Calculated properties

* ScAsSe2S (Pnma, No. 62): evGW0 from r²SCAN minimum direct band gap (evGW0) 2.33 eV
* BeMnB3 (Cm, No. 8): r²SCAN formation enthalpy -0.2 eV/atom
* Bi3AgBa5 (P63/mcm, No. 193): r²SCAN+rVV10 mass density 6.53 g/cm^3, ΔE vs. competing phases 4 meV per atom, E_coh 3.46 eV/atom
* Ta2O3F3 (310) surface (I213, No. 199): r²SCAN E_surf 0.8 J m-2